First-principles data

| crystal | symmetry | system | functional | result |
|---|---|---|---|---|
| GaN | - | vacancy–phosphorus defect pair (V_N–P_N), charge state +1 | r²SCAN | Bader effective charge of an individual Ga atom at a distance of 3.6 Å from the defect center 1.45 e; N Bader charge averaged over 3 atoms located 4.2 Å from the center of the defect -1.60 e; Bader effective charge of an individual N atom at a distance of 4.7 Å from the defect center -1.60 e |
| InGaZnO4 | P2/m | Ti on Ga's site, Ga and Zn ordered in rows, charge +1, atom: Ga with 4 O at 1.87 to 1.88 Å, 3.2 Å from the defect | r²SCAN | Ga Bader charge q (ground state) 1.91 e; Ga Bader charge variation ΔQ with respect to the perfect lattice -0.02 e |